crystal  symmetry  case  functional  remark  result
Ba₂Pd₆Si(101̄1)  No. 166  -  RPBE  on (10−11), next to Ba and Pd  barrier to splitting gaseous CO2 in RPBE 0.42 eV; barrier to splitting adsorbed CO2 in RPBE 0.85 eV; transition-state energy for splitting CO2 in RPBE 0.42 eV
FeNi2Zn  Pmma  (001) surface  RPBE  on (001), C next to Ni, O to Ni and Zn  barrier to splitting gaseous CO2 in RPBE 1.15 eV; transition-state energy for splitting CO2 in RPBE 1.15 eV; energy of CO2's fragments side by side in RPBE 0.32 eV
CuZnTi₄N₃(0001)  No. 156  -  RPBE  on the Zn side of (0001), next to Zn  barrier to splitting gaseous CO2 in RPBE 0.97 eV; transition-state energy for splitting CO2 in RPBE 0.97 eV
Ba₂Pd₃PtTl₂In₂(112̄)  No. 6  -  RPBE  on the second side of (11−2), C next to Pt, O to Ba and In  barrier to splitting gaseous CO2 in RPBE 0.71 eV; barrier to splitting adsorbed CO2 in RPBE 1.10 eV; transition-state energy for splitting CO2 in RPBE 0.71 eV
TiPt₅Si(130)  No. 63  -  RPBE  on (130), nearest to Pt and Ti  barrier to splitting gaseous CO2 in RPBE 0.12 eV
WPd₁₂(110)  No. 204  -  RPBE  on the second side of (110), C next to Pd, O to Pd and W  barrier to splitting gaseous CO2 in RPBE 1.17 eV; energy of CO2's fragments side by side in RPBE 0.00 eV; transition-state energy for splitting CO2 in RPBE 1.12 eV
ZrAl3-type MnPd₃(114)  -  -  RPBE  on (114), C next to Pd, O to Mn  barrier to splitting gaseous CO2 in RPBE 1.33 eV; transition-state energy for splitting CO2 in RPBE 1.33 eV
V₆Cu₇Al(001)  No. 12  -  RPBE  on (001), C next to Cu, O to Al and Cu  barrier to splitting gaseous CO2 in RPBE 0.38 eV; barrier to splitting adsorbed CO2 in RPBE 0.55 eV; transition-state energy for splitting CO2 in RPBE 0.38 eV; energy of CO2's fragments side by side in RPBE -0.27 eV
NiPd₇In₂Al₂(210)  No. 6  -  RPBE  on the Pd3Al2 side of (210), C nearest to Pd, O to Al  barrier to splitting gaseous CO2 in RPBE 0.51 eV
BiIn₂Te₄(100)  No. 87  -  RPBE  on (100), C next to Bi, O to Bi and In  barrier to splitting gaseous CO2 in RPBE 2.34 eV; transition-state energy for splitting CO2 in RPBE 2.34 eV